Simulation summary

GeSi4C [Imm2] / GGA-PBEsol / volume: 16.7 Å³/atom
wurtzite MgSe / PET-OMat-S (machine-learned potential) / volume: 26.9 Å³/atom